First-principles data

At the rev-vdW-DF2//r2SCAN+rVV10 level, the reaction Si-H* + AlMe3 → Si-AlMe2* + CH4 (ligand exchange on a hydrogen-ended surface) on H-terminated Si(100)-(2×1) with one H per dimer atom (in-plane supercell area 1.18 nm²) (remark: not checked against measurements) shows an adsorption energy of the reactant before it reacts (negative values mean binding) of -0.47 eV, a reaction energy after desorption of the gaseous product, relative to the separated reactants of -0.73 eV, an energy of reaction from isolated reactants to adsorbed products, before any product desorbs of -0.89 eV and an E$_{des}$ (product) of 0.16 eV.
At the HSE06-D3(BJ)//r2SCAN+rVV10 level, the reaction O-HfCl3* + MeOH → O-HfCl2(OMe)* + HCl (co-reactant's ligand exchange; following O-H* + HfCl4 → O-HfCl3* + HCl; the grafted Hf is bonded to one O and one OH of the surface) on α-cristobalite SiO$_{2}$(101) with 4.9 Q3 silanols (single Si-OH) per nm² (in-plane supercell area 1.63 nm²) (remark: not checked against measurements) shows an adsorption energy of the reactant before it reacts (negative values mean binding) of -1.10 eV, a reaction energy after desorption of the gaseous product, relative to the separated reactants of 0.21 eV, a best-site reaction energy including product desorption, from separated reactants to separated products (best of the sites found) of 0.09 eV, an energy of reaction from isolated reactants to adsorbed products, before any product desorbs of -0.15 eV and an E$_{des}$ (product) of 0.36 eV.